Simulation summary

[DFT-PBEsol] Fe₂Si₂Zr (space group I4/mmm, No. 139): density of states within about 0.2 eV of the Fermi energy = 0.763 states/eV per atom
[DFT-PBEsol] Be₂MgSe₅Zn₂ (space group R3m, No. 160): harmonic mean of the directional hole effective masses = 0.360 m0, shear modulus (VRH average) = 27.60 GPa, E_Hill = 72.48 GPa, C11 = 106.0 GPa, C12 = 41.90 GPa
[rVV10] KSbZn (space group P6₃/mmc, No. 194): calculated Eg (direct) = 0.404 eV
[GW (G0W0 from r2SCAN)] GaAl5PAs5 (space group P3m1), -2.4% biaxial strain in the (0001) plane: calculated Eg (direct) = 2.675 eV